Calculated properties

[HSE06] MnGa5 (I4/mcm), In replacing Ga (InGa) (9-fold site), site fraction 1/20 (remark: doubtful: it includes the strain energy of another functional's geometry): substitution energy = 0.09 eV
[PET-MAD-S 1.6 (machine-learned potential)] Ta2Nb3C2N3 (P3m1), Se replacing C (SeC) (next to 6 Ta), site fraction 1/8: substitution energy = 1.62 eV